When ScNiGeH in P4/nmm is calculated with DFT-r2SCAN, the density is 6.03 g/cm3, the decomposition energy (negative if stable) is 19 meV atom⁻¹, the crystal binding energy relative to isolated atoms is 4.39 eV per atom and the electronic DOS g(EF) is 0.38 per eV per atom.
We ran DFT-HSE06 on NaPt2Se3 in P-3m1 and found that its theoretical direct band gap is 1.53 eV.
When cesium magnesium arsenide (CsMgAs) in P4/nmm, #129 is calculated with DFT-PBE, the density is 3.98 g/cm3, the decomposition energy (negative if stable) is -131 meV atom⁻¹ and the crystal binding energy relative to isolated atoms is 2.39 eV per atom.
We ran DFT-HSE06 on NiFeO(AsO4) in P-1, #2 and found that its theoretical Eg is 3.0 eV.
When MnV4N5 in Cmcm is calculated with DFT-r2SCAN, the density is 6.33 g/cm3, the decomposition energy (negative if stable) is 52 meV atom⁻¹, the crystal binding energy relative to isolated atoms is 5.74 eV per atom and the electronic DOS g(EF) is 0.13 per eV per atom.
When strontium calcium cobalt oxide (SrCaCo2O5) in Pmc2_1, #26 is calculated with DFT-r2SCAN, the current spin polarization P (maximized over direction) is 0.0 %, the maximal altermagnetic spin-splitting energy is 0.00 eV, the avg. altermagnetic splitting ΔE_avg is 0.000 eV and the E(lowest non-altermagnetic order) − E(lowest altermagnetic order) is -183.7 meV per magnetic atom.
We ran r2SCAN+D4 on NH2S3Cl4 in P1 and found that its volume per atom is 22 A^3/atom.
We ran DFT-PBE on gadolinium nickel silicide (Gd2NiSi2) in C2/m, #12 and found that its volume per atom is 19 A^3/atom.